First-principles data

At the GGA-PBEsol level, the (11-20) surface of GaVC2 (gallium vanadium carbide) (space group P63mc) (8.2 Å thick film) shows a VBM depth below vacuum of 4.5 eV.
According to GGA-PBEsol, a neutral C interstitial in ZrVN2 (zirconium vanadium nitride) (space group P-3m1) ((0001) biaxial strain ε = -4.5% (indexed on the ordered crystal's axes), 36 atoms per cell, elemental reference states) has a defect formation enthalpy ΔH_f of 4.3 eV.
At the LDA level, a sheet of GeBi2Te4 (space group R3m) (2 layers) (remark: doubtful) shows a workfunction of 4.6 eV.
At the r²SCAN level, TaNbP2 (tantalum niobium phosphide) (space group Pc) shows a ΔH_f of -1.1 eV/atom.